DFT results

Q: What does DFT-HSE06 give for V₂GeC MAX phase (remark: the same as without the splitting, since it is a metal in HSE06)?
A: The highest zone-centre mode frequency (LO/TO splitting included) is 674 1/cm.

Q: What does DFT-PBE give for KEuGeS4 in P21 (remark: the same as without the splitting, since it is a metal in PBE)?
A: The highest zone-centre mode frequency (LO/TO splitting included) is 388 1/cm.

Task: estimate the PBE+D3 result for CaWO4 in I41/a.
Answer: highest zone-centre mode frequency (LO/TO splitting included) 899 1/cm

Task: estimate the optB88-vdW result for AlTi4N3 in P63/mmc (remark: the same as without the splitting, since it is a metal in optB88-vdW).
Answer: highest zone-centre mode frequency (LO/TO splitting included) 602 1/cm